When the etch reaction ZnCl2(s) + 2 C2H6(g) → Zn(C2H5)2(g) + 2 HCl(g) of periodic bulk crystal of ZnCl2 (Pna21) is calculated with rev-vdW-DF2//r2SCAN+rVV10 (remark: only r2SCAN+rVV10 has a lab check's verdict), the overall reaction energy per atom removed is 4.42 eV. We ran DD-RSH-CAM on an interstitial nickel atom (Ni_i) in periclase (MgO) and found that its distance from the Ni atom to its nearest neighbour, O (charge +4) is 1.77 Å, its distance from the Ni atom to its nearest neighbour, O (charge +3) is 1.77 Å, its distance from the Ni atom to its nearest neighbour, O (charge +2) is 1.80 Å, its distance from the Ni atom to its nearest neighbour, O (charge +1) is 1.81 Å and its distance from the Ni atom to its nearest neighbour, O (charge 0) is 1.79 Å.